Computed values

the learned potential PET-MAD (at r²SCAN's structures) predicts that Pa₂HfSiN₂ (space group I-4m2) has a formation energy by a learned potential of -1.692 eV per atom, a height above the mixture of other formulas by a learned potential of 36 meV per atom and a pressure by a learned potential at DFT's cell of 0.0 GPa.